DFT results

Formula & Space group & Case & Method & Remark & E_f [eV per atom] & measured \\
\hline
TiMoWReS8 & Pmm2 & - & PBE+D3(BJ) & - & -0.9 & - \\
clinopyroxene MgGeO3 & - & - & PBE & doubtful: it includes the strain energy of another functional's geometry & -2.0 & MgGeO3 (phase not stated): formation enthalpy = -1208.3 kJ/mol (298 K) \\
monoclinic Li2TaNbN4 & C2/m, no. 12 & - & WC & doubtful: it includes the strain energy of another functional's geometry & -1.3 & - \\
monoclinic HfNbAl6 & C2/m, no. 12 & - & PBE & - & -0.4 & - \\
Mn2InB2 & Cmmm & - & rev-vdW-DF2 & doubtful: it includes the strain energy of another functional's geometry & -0.2 & - \\
orthorhombic In2GaSb3 & Imm2, no. 44 & - & PET-OMat-S (machine-learned potential) & - & -0.1 & - \\
SnGeO4 & Cmmm & - & MACE-MPA-0+D3(BJ) (machine-learned potential) & - & -1.9 & - \\
monoclinic ZrSnSe4 & P2/m, no. 10 & - & r2SCAN & doubtful: it includes the strain energy of another functional's geometry & -0.9 & - \\
monoclinic CdGeI4 & Pm, no. 6 & sheet, 1 layer thick & PBE+D3(BJ) & - & -0.7 & - \\
monoclinic CdMg2ZnO4 & Pm, no. 6 & - & MACE-MPA-0 (machine-learned potential) & - & -2.0 & - \\
monoclinic Ga2Al2P3As & Pm, no. 6 & - & PBE+D3 & doubtful: it includes the strain energy of another functional's geometry & -0.5 & - \\
Ni2GaAs & Pmc21 & - & PBEsol & doubtful: it includes the strain energy of another functional's geometry & -0.3 & - \\